Calculated properties

formula, space group, case, method, remark, result
dissociation of Ni(CO)2(PH3)⁺ into Ni(CO)2⁺ and PH3 in the gas phase, -, -, ωB97M-V//ωB97X-D3(BJ), "not checked against measurements; unsure, as CCSD(T) disagrees; the double hybrid and the other functionals disagree", dissociation energy (T = 0 K) 1.42 eV
HfZrO4, P-1, "Cu on Hf's site, an ordered alloy", HSE06 hybrid DFT, less sure for a partly filled d or f shell; the host's gap may be too narrow; this method missed its lab check, (-/+) transition level above the valence band 1.35 eV; (-/+) transition level below the conduction band 4.10 eV; (2-/-) double acceptor level above the valence band 1.41 eV; (2-/-) double acceptor level below the conduction band 4.04 eV; (3-/2-) triple acceptor level above the valence band 4.25 eV; (3-/2-) triple acceptor level below the conduction band 1.20 eV
InGaZnO4 in the amorphous state, -, "O atom (neighbours Ga at 1.84 Å (which has 4 O), Zn at 2.06 Å (5 O), In at 2.10 Å (5 O); 3.33 Å from the defect) at an O vacancy (charge +1; the missing O was bonded to 3 In and 1 Zn; nearest metals Zn at 1.8 Å, In at 2.2 Å, In at 2.4 Å, In at 2.5 Å and Zn at 3.0 Å)", LAK on r²SCAN geometries, not checked against measurements; a learned potential made the glass; this form is never the stable one in HSE06, ¹⁷O isotropic hyperfine coupling constant -33.8 MHz; smallest-magnitude ¹⁷O A-tensor principal component -24.2 MHz; ¹⁷O HFC tensor principal value of intermediate magnitude -24.4 MHz; ¹⁷O hyperfine principal value (largest in magnitude) -52.7 MHz
Al-terminated Al3Ta(110) slab with Ni substituted at one Al site 4.0 Å below the surface, -, -, r²SCAN+rVV10 on rescaled rev-vdW-DF2 geometries, the same calculation in rev-vdW-DF2 missed its lab check on pure metals, substitution energy relative to bulk Al and ferromagnetic bulk Ni 0.84 eV
H-covered Si(001)-2×1, -, "neutral N atom on Si's site, 2.36 nm² cell", r²SCAN+rVV10, includes a rearrangement of the surface; the dopant has lost some of that site's bonds, mean length of the N atom's bonds to the host (in the second atomic layer) 1.80 Å
gaseous C3H6, -, name: propene, PBE0-D3(BJ)//ωB97X-D3(BJ), -, ionisation energy (vertical) 9.72 eV; ionization energy (adiabatic) 9.37 eV
dissociation of adsorbed CH2CHC into adsorbed CHCHC and H on Ir(211), -, -, optB88-vdW//rev-vdW-DF2, the same calculation in rev-vdW-DF2 missed its lab check, activation energy from the adsorbed reactant 0.27 eV
the aqueous cleavage of the Ga-As bond of Ga(OH)2(H2O)-AsH2 (a cluster model of GaAs) by water, -, "6 further explicit waters, in pure water, hydrolysis", PBE0-D3(BJ)/SMD//B3LYP-D4, "this method missed its lab check; the change with temperature is unreliable; the metal has fewer neighbors than in many solids, so may react far more easily than its film; the metal may hold too few waters; ωB97M-V's barriers on metals are below measured ones", "log₁₀(k_TST/s⁻¹) per bond (pure H₂O, 80 °C) 2.5; log₁₀(k_TST/s⁻¹) per bond (pure H₂O, 160 °C) 3.2"
wurtzite Al0.67Sc0.33N(0001) capacitor with short-circuited Al(111) electrodes, -, "8 cation planes thick, ordered alloy with zigzag chains of the rarer cation, fcc Al strained to fit the film, abrupt single-domain model, with 2/3 N added for each outermost cation at its top interface", RPBE on r²SCAN+rVV10 geometries, not checked against measurements; an electrode reconstructed, ferroelectric modulation of the two-interface mean electron barrier (P↑ minus P↓) -0.04 eV; Eup − E_down per unit area -0.03 J m-2
a-SiO2 (4.1 OH/nm²), -, "reaction [C4H9O3P]H* + HfCl4 → [C4H9O3P]HfCl3* + HCl at a full inhibitor layer of butylphosphonic acid (bound by BuPO3H2 + OH* → PC4H10O3* + H2O; 3.4 per nm²), supercell area of 1.45 nm²", optB88-vdW//r²SCAN+rVV10, not checked against measurements; a chelated product may be lower; one patch of a glass that a learned potential made; the separated products may be too high; the slab has a lower form, energy of the separated products relative to the separated reactants -0.89 eV
aqueous [Cu(NO3)(H2O)3], -, "tetrahedral, singlet, ligand bound by 1 O; ligand, in any protonation state: nitrate", ωB97M-V/SMD//B3LYP-D4 with no outer waters, -, Cu-O(ligand) bond order (Wiberg) 0.11; minimum copper–water Wiberg bond index 0.10; largest Cu–water Wiberg bond order 0.12
neutral Ba atom interacting with a neutral Hf atom in vacuum, -, "Φ = V/VC, with VC the bare-nucleus Coulomb repulsion, lowest electronic state found", scalar-relativistic r²SCAN, not checked against measurements, screening function at r = 0.4 Å 0.0587; screening function at r = 0.45 Å 0.0455; screening function at r = 0.5 Å 0.0361; screening function at r = 0.6 Å 0.0236; screening function at r = 0.7 Å 0.0157; screening function at r = 0.8 Å 0.0106
"unsaturated bond on a Si atom bonded to three other Si atoms, close to the interface of HfSiO4 on Si(001)", -, "0.6 Å into the Si from interface 1, the upper (001) face of Si against HfSiO4, total charge 0, reaction: Si• + H2 → Si-H + H", HSE06 hybrid DFT, "one path at one site in one model; the released atom ends up bonded, not free; the products have a lower arrangement; this method missed its lab check", reverse barrier 0.07 eV; reaction energy (negative = exothermic) 1.00 eV
4H-SiC, P63mc, "B on C's site next to interstitial O, 4H polytype, charge 0, spin 1/2, on the hexagonal site of C, about Cs symmetry, nucleus: O with 1 B at 1.40 Å and 2 Si at 1.63 to 1.85 Å, part of the defect, 1.4 Å from the atom with the most spin", PBEsol on HSE06 geometries, this charge is never the stable one, "isotropic hyperfine parameter a for ¹⁷O -44.5 MHz; axial component of the ¹⁷O hyperfine tensor, (A∥ − A_iso)/2 -13.7 MHz; nuclear quadrupole coupling constant of ¹⁷O 5.29 MHz; Voronoi spin population of the atom 0.087 electrons"
clean (0001) facet of α-Al2O3, -, "reaction Al* + Hacnac(g) → Al(acnac)* + H* (on O) (acnac = 4-iminopent-2-en-2-olate) at a top Al atom (originally bonded to 3 O), cell area 1.37 nm²", HSE06-D3(BJ)//r²SCAN+rVV10, not checked against measurements, reaction energy of ligand uptake -3.19 eV
aqueous SiF3-H + HF2⁻ reaction (Si-H bond broken), -, "plus 3 explicit H2O, etchant conc. 1 M, proceeding associatively", ωB97M-V/SMD//B3LYP-D4, this method missed its lab check, ΔEel(separated reactants → reactant complex) -16.8 kJ mol⁻¹; electronic energy of formation of the first intermediate (adduct) from the isolated reactants -83.6 kJ mol⁻¹; electronic energy of the second transition state relative to the separated reactants (Si-F forms and 2 H transfers) -66.2 kJ/mol; electronic energy ΔE of intermediate 2 (adduct) referenced to the free reactants -91.5 kJ mol⁻¹; electronic energy of the third transition state relative to the separated reactants (Si-H breaks and H transfer) -64.1 kJ/mol; electronic energy of the post-reactive complex measured from the reactants at infinite separation -184.1 kJ mol⁻¹
gas-phase reaction Hf(OiPr)4 + H2O → Hf(OH)(OiPr)3 + iPrOH, -, -, ωB97M(2)//PBE0-D3(BJ), not checked against measurements; the saddle lies below the separated products; the reactants first form a complex; the barrier from the reactants' complex may be much higher, "ΔH‡ (298 K), one step, relative to separated reactants -13.5 kJ mol⁻¹"
gaseous BMe2(CH2SiMe3), -, -, PBE0-D3(BJ), -, shortest centre–ligand B–C bond length 1.548 Å; max. B-C bond length (central atom to ligand) 1.573 Å; partial charge on the central B from IAO population analysis 0.37 e; net Bader charge on the B center 2.00 e
the product complex of the gas-phase ligand exchange Mo(N(CH3)2)4 + BH3 → MoH(N(CH3)2)3 + BH2N(CH3)2, -, singlet, ωB97X-V, -, molybdenum–nitrogen distance for the bond that the reaction cleaves 2.27 Å; Mo-N Mayer bond order (bond broken by the reaction) 0.40; boron–hydrogen distance for the bond that the reaction cleaves 3.76 Å; B-H Mayer bond order (bond broken by the reaction) 0.00; Mo-H internuclear distance for the bond formed in going from reactants to products 1.71 Å; Mayer bond order of the Mo–H bond formed in the reaction 0.92
gas-phase dissociative electron attachment e⁻ + SiH2(NEtMe) → SiH(NEtMe) + H⁻, -, -, r²SCAN-D4//ωB97X-D3(BJ), not checked against measurements, "Eth (thermochemical, 0 K) 1.68 eV"
monoclinic HfO2, P21/c, "Al on Hf's site, net spin 1 μB at charge 0 and 0 μB at charge -1", r2SCAN meta-GGA, the same atoms are lower as another defect; from an extrapolated curve; such values missed their lab check, "Franck–Condon relaxation energy in charge state 0 after a vertical transition from charge state -1 0.73 eV; Huang–Rhys factor in charge state 0, starting from the geometry of charge state -1 26"
monoclinic (P21/c) ZrO2 with Sc on 3.12% of the cation sites and F on 1.56% of the anion sites, -, "stress-free, one quasi-random Zr31ScO63F cell", HSE06 on r²SCAN+rVV10 geometries, not checked against measurements, calculated band gap Eg (counting any defect levels) 5.24 eV
Sr dissolved interstitially in low-k organosilicate glass (SiCOH) with two CH3 groups for every three Si, -, averaged over the lowest-energy site in each cell, HSE06 on r²SCAN geometries, not checked against measurements; the glass is a bond-switching model, (0/2+) transition level above the valence band 4.52 eV
bare Mo(110), -, "reaction Mo(CO)6 → Mo(CO)5* + CO* at a full inhibitor layer of pivalic acid (bound by tBuCOOH → C5H9O* + O* + ½ H2; 2.6 per nm²), less one molecule per cell,, 1.54 nm² cell, gas at 10 Pa", transition-state theory on r²SCAN+rVV10, not checked against measurements; with estimated vibrations, "log₁₀ of the net reaction rate per surface site (s⁻¹) at 150 °C, side reactions ignored 4.2; log₁₀ of the net reaction rate per surface site (s⁻¹) at 250 °C, side reactions ignored 4.2; log₁₀ of the net reaction rate per surface site (s⁻¹) at 350 °C, side reactions ignored 4.1"